Calculated properties

1. LaZrCo2SiGe (P2/m, No. 10), (1,1) superlattice: HSE06 hybrid DFT calculated bandgap energy 0.00 eV